compound & symmetry & case & functional & result & lab value \\
\hline
K2SbNbO6 & Pm & - & vdW-DF2 & electron effective mass 0.25 m₀ & - \\
Na2MgSn & P63/mmc & biaxially strained by -3% in the (0001) plane & PBEsol & strain energy 14.57 meV per atom; mean biaxial stress (tension positive) -2.899 GPa & - \\
CdMnSe2 & R3m & - & WC & net magnetic moment μ 1.2 Bohr magnetons per atom & - \\
CrTiNbN3 & P-3m1 & - & PET-OMat-S (machine-learned potential) & V/N 10 Å³/atom & - \\
orthorhombic tridymite (SiO2) & C2221 & biaxially strained by -0.8% in the (100) plane & PBE & calculated VBM–CBM gap 6.3 eV & unstrained SiO2 (phase not stated): band gap = 9.0 eV (indirect) \\
TaWMo2Se8 & P3m1 & ε_biax = +2% in the (0001) plane, all other strains zero & PBE+D3(BJ) & average distance from each atom to its closest neighbor 2.561 Å; distance from molybdenum to the closest atom in its first coordination shell 2.550 Å; maximum distance from Mo to its first-shell neighbors 2.551 Å & - \\
GaAlP2 & Pmc21 & +2.4% uniaxial strain along [001] & PBE+D3(BJ) & electron effective mass 0.28 m₀ & - \\
zinc-blende AlAs & F-43m & +0.8% biaxial strain in the (110) plane & GLLB-SC & calculated VBM–CBM gap 2.4 eV & unstrained AlAs (cubic, F-43m): band gap = 2.16 eV (indirect) \\
Au4Al5Ga3 & P-42m & ordered P-42m structure with 58% unlike-atom pairs & PBEsol & calculated VBM–CBM gap 0.0 eV & - \\
Ti10Ge5Si & Amm2 & biaxially strained by +3% in the (100) plane & PBEsol & mean density of states in a window of roughly ±0.4 eV centred on EF 0.734 states/eV per atom; strain energy 29.93 meV per atom; mean biaxial stress (tension positive) 9.857 GPa & - \\
YLuAl2O6 & P-3m1 & - & AM05 & directionally averaged hole effective mass (harmonic mean) 1.229 m₀ & - \\
Ti2NbTa2C5 & Imm2 & - & r2SCAN & calculated VBM–CBM gap 0.0 eV & - \\